First-principles data

r²SCAN predicts that triclinic CsAgRuBr5Cl (space group P1) (remark: doubtful: the cells may be in different spin or electronic states, so their differences needn't come from the stated change) has a largest spin moment on one atom of 1.249 μB.

r²SCAN gives WFePd6 (space group P4/mmm) a largest spin moment on one atom of 3.546 μB.